Simulation summary

When an isolated slab with 6 metal-atom layers built from bulk ferroelectric Pca21 Hf0.5Zr0.5O2 in the (001) orientation (c as the polar axis, Hf layers alternating with Zr layers, 26 Å² surface cell with 1 H2O added to each side and 1 H⁺ removed from the positive side and placed on the negative side) is calculated with r2SCAN+rVV10 (remark: not checked against measurements), the mean bond length in cation layer 1 (counted from the polarization's positive face) is 2.085 Å, the mean bond length in cation layer 2 (counted from the polarization's positive face) is 2.143 Å, the mean bond length in cation layer 3 (counted from the polarization's positive face) is 2.140 Å, the mean bond length in cation layer 4 (counted from the polarization's positive face) is 2.140 Å, the mean bond length in cation layer 5 (counted from the polarization's positive face) is 2.141 Å and the mean bond length in cation layer 6 (counted from the polarization's positive face) is 2.120 Å. When an isolated slab with 6 metal-atom layers built from bulk ferroelectric Pca21 ZrO2 in the (100) orientation (polar axis: c, adsorbed H2O: 3 per face, cell area: 26 Å²) is calculated with r2SCAN+rVV10 (remark: not checked against measurements; some molecules are loosely bound and turn easily; sensitive to the arrangement of H), the mean bond length in cation layer 1 (counted from the face with the higher vacuum level) is 2.148 Å, the mean bond length in cation layer 2 (counted from the face with the higher vacuum level) is 2.149 Å, the mean bond length in cation layer 3 (counted from the face with the higher vacuum level) is 2.149 Å, the mean bond length in cation layer 4 (counted from the face with the higher vacuum level) is 2.149 Å, the mean bond length in cation layer 5 (counted from the face with the higher vacuum level) is 2.149 Å and the mean bond length in cation layer 6 (counted from the face with the higher vacuum level) is 2.149 Å. We ran r2SCAN+rVV10 on an unsupported (101) nanosheet comprising 5 cationic layers of t-HfO2 (P42/nmc) (-3% biaxially strained bare slab, indexed to a 3.6 × 3.6 × 5.2 Å cell) (remark: not checked against measurements) and found that its mean bond length in cation layer 1 (counted from the surface, mean of both faces) is 2.154 Å, its mean bond length in cation layer 2 (counted from the surface, mean of both faces) is 2.143 Å and its mean bond length in cation layer 3 (counted from the surface, mean of both faces) is 2.140 Å. When a free-standing θ-Al2O3(100) slab (C2/m) with 6 cation layers (indexed to lattice parameters 11.8, 2.9 and 5.6 Å, clean slab with relaxed in-plane lattice vectors, areas of the bulk-truncated slab) is calculated with r2SCAN+rVV10 (remark: not checked against measurements), the mean bond length in cation layer 1 (counted from the surface, mean of both faces) is 1.832 Å, the mean bond length in cation layer 2 (counted from the surface, mean of both faces) is 1.842 Å and the mean bond length in cation layer 3 (counted from the surface, mean of both faces) is 1.845 Å. We ran r2SCAN+rVV10 on c-CeO2(110) (fluorite, Fm-3m, free-standing slab, 8 cation layers) (biaxial strain ε = -2%, bare surfaces) (remark: not checked against measurements) and found that its mean bond length in cation layer 1 (counted from the surface, mean of both faces) is 2.263 Å, its mean bond length in cation layer 2 (counted from the surface, mean of both faces) is 2.334 Å, its mean bond length in cation layer 3 (counted from the surface, mean of both faces) is 2.332 Å and its mean bond length in cation layer 4 (counted from the surface, mean of both faces) is 2.334 Å. When a (0001)-cut slab of B4 (wurtzite, P63mc) ZnO with 4 cationic layers and vacuum on both sides (2×2 slab, F⁻ on the positive side and H⁺ on the negative side, each at a coverage of 2 per 36 Å²) is calculated with r2SCAN+rVV10 (remark: not checked against measurements), the mean bond length in cation layer 1 (counted from the polarization's positive face) is 2.020 Å, the mean bond length in cation layer 2 (counted from the polarization's positive face) is 1.975 Å, the mean bond length in cation layer 3 (counted from the polarization's positive face) is 1.972 Å and the mean bond length in cation layer 4 (counted from the polarization's positive face) is 1.956 Å. When a free-standing (010) film of 10 cation layers cut from β (C2/m) Ga2O3 (indexed on a 12.2 × 3.0 × 5.8 Å cell, at -2% biaxial strain, bare) is calculated with r2SCAN+rVV10 (remark: not checked against measurements), the mean bond length in cation layer 1 (counted from the surface, mean of both faces) is 1.840 Å, the mean bond length in cation layer 2 (counted from the surface, mean of both faces) is 1.876 Å, the mean bond length in cation layer 3 (counted from the surface, mean of both faces) is 1.916 Å, the mean bond length in cation layer 4 (counted from the surface, mean of both faces) is 1.915 Å and the mean bond length in cation layer 5 (counted from the surface, mean of both faces) is 1.916 Å. We ran r2SCAN+rVV10 on an unsupported ultrathin film of rutile-phase TiO2 (P42/mnm) consisting of 6 cation planes parallel to (101) (2×1 surface unit cell, area 50 Å², H2O adsorbed on both sides, 3 on each) (remark: not checked against measurements; sensitive to the arrangement of H) and found that its mean bond length in cation layer 1 (counted from the face with the higher vacuum level) is 1.918 Å, its mean bond length in cation layer 2 (counted from the face with the higher vacuum level) is 1.946 Å, its mean bond length in cation layer 3 (counted from the face with the higher vacuum level) is 1.952 Å, its mean bond length in cation layer 4 (counted from the face with the higher vacuum level) is 1.952 Å, its mean bond length in cation layer 5 (counted from the face with the higher vacuum level) is 1.946 Å and its mean bond length in cation layer 6 (counted from the face with the higher vacuum level) is 1.919 Å. We ran r2SCAN+rVV10 on a free-standing rock-salt (Fm-3m) AlN(100) slab with 8 cation layers (no adsorbates) (remark: not checked against measurements) and found that its mean bond length in cation layer 1 (counted from the surface, mean of both faces) is 2.011 Å, its mean bond length in cation layer 2 (counted from the surface, mean of both faces) is 2.021 Å, its mean bond length in cation layer 3 (counted from the surface, mean of both faces) is 2.014 Å and its mean bond length in cation layer 4 (counted from the surface, mean of both faces) is 2.015 Å. We ran r2SCAN+rVV10 on a free-standing rock-salt (Fm-3m) MgO(100) slab with 9 cation layers (no adsorbates) (remark: not checked against measurements) and found that its mean bond length in cation layer 1 (counted from the surface, mean of both faces) is 2.091 Å, its mean bond length in cation layer 2 (counted from the surface, mean of both faces) is 2.097 Å, its mean bond length in cation layer 3 (counted from the surface, mean of both faces) is 2.093 Å, its mean bond length in cation layer 4 (counted from the surface, mean of both faces) is 2.093 Å and its mean bond length in cation layer 5 (counted from the surface, mean of both faces) is 2.093 Å. When a free-standing (101) film of 6 cation layers cut from rutile (P42/mnm) SnO2 (with 1 × (O replaced by NH) on each face per 27 Å² cell) is calculated with r2SCAN+rVV10 (remark: not checked against measurements), the mean bond length in cation layer 1 (counted from the surface, mean of both faces) is 2.067 Å, the mean bond length in cation layer 2 (counted from the surface, mean of both faces) is 2.060 Å and the mean bond length in cation layer 3 (counted from the surface, mean of both faces) is 2.061 Å.